DFT results

tetragonal AlIn2P3 (space group I-4m2) was studied in LDA, where its hole mass (harmonic mean over directions) equals 0.194 m_e.
Within PBE, trigonal AlBP2 (space group P3m1) (ε_biax = +1% in the (11-20) plane) is found to have a hole mass (harmonic mean over directions) of 0.406 m_e, an energy relative to the unstrained cell of 2.562 meV/atom and a mean in-plane stress, positive in tension of 2.556 GPa.
Within SCAN, zinc-blende CdTe (space group F-43m) (+1.5% biaxial strain in the (001) plane, other dimensions held) is found to have a hole mass (harmonic mean over directions) of 0.175 m_e, an energy relative to the unstrained cell of 4.014 meV/atom and a mean in-plane stress, positive in tension of 1.236 GPa. Measurements on unstrained CdTe (F-43m) find a hole mass of 0.72 m_e.
hexagonal Na3Sb (space group P63/mmc) (-1% biaxial strain in the (0001) plane) was studied in rSCAN, where its hole mass (harmonic mean over directions) equals 0.320 m_e, its energy relative to the unstrained cell equals 1.129 meV/atom and its mean in-plane stress, positive in tension equals -0.615 GPa.
tetragonal HgCdS2 (space group P-4m2) was studied in MS2, where its hole mass (harmonic mean over directions) equals 0.177 m_e.
Within PBE, tetragonal Cu2BaSe2 (space group I4/mmm) (-1.5% biaxial strain parallel to (001), zero out-of-plane strain) (remark: doubtful) is found to have a hole mass (harmonic mean over directions) of 0.273 m_e.
rhombohedral GaAl2ScN4 (space group R-3m) was studied in PBE, where its hole mass (harmonic mean over directions) equals 0.695 m_e.
tetragonal SnSiO4 (space group I-4) (lattice fixed to that of GeSiO4) was studied in LDA, where its hole mass (harmonic mean over directions) equals 2.763 m_e.
Na3As-type lithium phosphide was studied in PBEsol, where its hole mass (harmonic mean over directions) equals 0.650 m_e, its shear modulus (Hill average) equals 35.46 GPa, its Young's modulus (Hill average) equals 82.54 GPa, its elastic constant C11 equals 101.9 GPa and its elastic constant C12 equals 22.07 GPa.
Within rSCAN, zinc-blende ZnS (space group F-43m) (at 7.5 GPa) is found to have a hole mass (harmonic mean over directions) of 0.398 m_e. In experiments on ZnS (zincblende, F-43m) at ambient pressure, the hole mass is 0.59 m_e (300 K).
cubic B4P3N (space group P-43m) was studied in LDA, where its hole mass (harmonic mean over directions) equals 0.272 m_e and its energy of mixing from BP and BN in the F-43m structure equals 346.5 meV/atom.
rocksalt cesium fluoride (space group Fm-3m) (ε_biax = -2% in the (001) plane) was studied in GLLB-SC, where its hole mass (harmonic mean over directions) equals 1.568 m_e.
Within PBE+D3, wurtzite boron phosphide (space group P63mc) (2 GPa) is found to have a hole mass (harmonic mean over directions) of 0.371 m_e.
Within PBE, rhombohedral KS3Br (space group R3m) (remark: doubtful) is found to have a hole mass (harmonic mean over directions) of 3.271 m_e.
Within PBE, wurtzite boron nitride (10 GPa) is found to have a hole mass (harmonic mean over directions) of 0.696 m_e.
Within LDA, CuAu-ordered InGaP2 (space group P-4m2) (+1% biaxial strain in the (001) plane) is found to have a hole mass (harmonic mean over directions) of 0.155 m_e, an energy relative to the unstrained cell of 1.600 meV/atom and a mean in-plane stress, positive in tension of 1.128 GPa.
TiPdGe (space group F-43m) was studied in optB88-vdW, where its hole mass (harmonic mean over directions) equals 0.876 m_e, its shear modulus (Hill average) equals 46.57 GPa, its Young's modulus (Hill average) equals 124.9 GPa, its elastic constant C11 equals 167.3 GPa and its elastic constant C12 equals 112.6 GPa.
Within LDA, tetragonal Ca2SeS (space group P4/mmm) is found to have a hole mass (harmonic mean over directions) of 0.393 m_e, a shear modulus (Hill average) of 41.26 GPa, a Young's modulus (Hill average) of 101.3 GPa, a highest zone-centre vibration of the computed cell of 235.9 cm⁻¹, an energy of mixing from CaS and CaSe in the Fm-3m structure of 16.55 meV/atom and a Poisson's ratio (Hill average) of 0.228.
Within optB88-vdW, rocksalt calcium selenide (1.5 GPa) is found to have a hole mass (harmonic mean over directions) of 0.395 m_e.
Within PBEsol, magnesia (+1.6% [001] uniaxial strain, lateral dimensions fixed) is found to have a hole mass (harmonic mean over directions) of 0.835 m_e, an energy relative to the unstrained cell of 1.896 meV/atom and a uniaxial stress, positive in tension of 4.336 GPa.
Within PBEsol, wurtzite aluminium phosphide (space group P63mc) is found to have a hole mass (harmonic mean over directions) of 0.445 m_e and a highest zone-centre vibration of the computed cell of 433.2 cm⁻¹.
tetragonal ZnBeS2 (space group P-4m2) was studied in SCAN, where its hole mass (harmonic mean over directions) equals 0.458 m_e.
rhombohedral Ba2NCl (space group R-3m) was studied in r2SCAN, where its hole mass (harmonic mean over directions) equals 1.807 m_e.
Within PBEsol, defect chalcopyrite mercury gallium selenide is found to have a hole mass (harmonic mean over directions) of 0.210 m_e, a shear modulus (Hill average) of 20.26 GPa, a Young's modulus (Hill average) of 51.30 GPa, an elastic constant C11 of 52.76 GPa and an elastic constant C12 of 23.84 GPa.
trigonal Al3PAs2 (space group P3m1) (+2% biaxial strain parallel to (10-10), zero out-of-plane strain) was studied in PBEsol, where its hole mass (harmonic mean over directions) equals 0.259 m_e, its energy relative to the unstrained cell equals 9.683 meV/atom and its mean in-plane stress, positive in tension equals 3.404 GPa.
strontiofluorite (strontium fluoride) (ε_biax = -0.75% in the (110) plane) was studied in vdW-DF-cx (remark: doubtful), where its hole mass (harmonic mean over directions) equals 2.086 m_e.
antifluorite lithium selenide (8 GPa) was studied in WC, where its hole mass (harmonic mean over directions) equals 0.515 m_e.
Within LDA, tetragonal HgBeS2 (space group P-4m2) is found to have a hole mass (harmonic mean over directions) of 0.300 m_e, a shear modulus (Hill average) of 32.15 GPa, a Young's modulus (Hill average) of 85.30 GPa, an elastic constant C11 of 124.7 GPa and an elastic constant C12 of 42.86 GPa.
Within RPBE, orthorhombic AlInPAs (space group Pmm2) is found to have a hole mass (harmonic mean over directions) of 0.166 m_e.
Within PBEsol, InGaAlP3 (space group P3m1) (+2.4% uniaxial strain along [0001], other dimensions held) is found to have a hole mass (harmonic mean over directions) of 0.227 m_e, an energy relative to the unstrained cell of 5.857 meV/atom and a uniaxial stress, positive in tension of 3.604 GPa.
Within LDA, trigonal ZnMgSe2 (space group P3m1) is found to have a hole mass (harmonic mean over directions) of 0.328 m_e, a shear modulus (Hill average) of 20.45 GPa, a Young's modulus (Hill average) of 55.08 GPa, an elastic constant C11 of 89.26 GPa and an elastic constant C12 of 47.38 GPa.
Within SCAN, 3R-silver indium oxide (ε_biax = +0.5% in the (0001) plane) (remark: doubtful) is found to have a hole mass (harmonic mean over directions) of 1.190 m_e.